Calculated properties

1. zinc-blende SiC, Sb substituting for Si ($\mathrm{Sb_{Si}}$), q = +1, defect density 1×10²⁰ cm⁻³, without phonon-carrier scattering: r2SCAN + T-matrix and Boltzmann transport (remark: this method missed its lab check on dopants that give free carriers; may not be converged in the phonon mesh) phonon thermal conductivity at room temperature with the defect's mass mismatch but unchanged force constants 208 W/(m·K)